GGA-PBEsol gives wurtzite Al0.67Sc0.33N with Be on 6.25% of the cation sites and compensating vacancies on 2.08% of the N sites (stress-free, one quasi-random Al29Sc16Be3N47 cell, uniform polarization reversal through the layered hexagonal structure) (remark: not checked against measurements) a barrier height for polarization switching of 66.9 meV per formula unit, an energy difference between the reversed and initial states at fixed dopant positions of 28.6 meV per formula unit and a ferroelectric polarization P_s along c, half of the total reversal 2P_s of 103.3 μC/cm².

harmonic transition-state theory on rev-vdW-DF2 predicts that the reaction AlH(acac)* → Al(acac)* + H* on Cu(111) (acac: acetylacetonate) (remark: this method missed its lab check on barriers) has a 200 °C forward rate constant, log10(k/s⁻¹) of 10.9, a 300 °C forward rate constant, log10(k/s⁻¹) of 11.3, a 400 °C forward rate constant, log10(k/s⁻¹) of 11.6 and a 300 °C reverse rate constant per site at unit coverages, log10(k/s⁻¹) of 10.9.